{"formula": "rutile TiO2", "sg": "P42/mnm", "case": "Pt on Ti's site, charge -1, spin 1/2, about D2h symmetry, nucleus: Ti with 6 O at 1.88 to 1.99 Å, 3.58 Å from the atom with the most spin, mean of 4 alike", "xc": "HSE06", "remark": "hardly checked against measurements for such a metal; much of the isotropic part may be the PAW potential's error; the orbital term is left out, and may be large", "isotropic ⁴⁷Ti hyperfine coupling a [MHz]": 5.10}